monoclinic HfO2 in P21/c, Rh on Hf's site, net spin 1 μB at charge 0 and 0 μB at charge -1; HSE (remark: the host also self-traps holes; such barriers missed their lab check, and real ones can be far lower); hole capture barrier from Marcus theory (initial charge state -1) 0.30 eV
beta-Si3N4, substitutional Mg impurity at the Si site paired with a vacant N site (Mg_Si–Va_N), N site, CN = 3 (Si), d_avg = 1.73 Å, M = 0 μB (q = +1), 1 μB (q = 0); HISS (remark: one charge is never the lowest (negative U); such barriers missed their lab check, and real ones can be far lower); electron capture barrier from Marcus theory (initial charge state +1) 0.69 eV; classical barrier to hole trapping by the defect in charge state 0, from configuration-coordinate curves 0.03 eV; hole capture barrier from Marcus theory (initial charge state 0) 0.01 eV
diamond cubic Si in Fd-3m, S on Si's site next to interstitial Ni, net spin 1 μB at charge +1 and 0 μB at charge 0, in a metastable form at charge +1; HISS (remark: it has rearranged away from the named sites; such barriers missed their lab check, and real ones can be far lower); electron capture barrier from Marcus theory (initial charge state +1) 0.13 eV; hole capture barrier from Marcus theory (initial charge state 0) 0.25 eV
4H-SiC in P6_3mc, substitutional Co impurity at the Si site (Co_Si), Si(h) site, total magnetization 3 μ_B (q = 0) and 4 μ_B (q = -1), metastable structure at q = 0; HSE (remark: the spin is unsure; such barriers missed their lab check, and real ones can be far lower); hole capture barrier from Marcus theory (initial charge state -1) 0.30 eV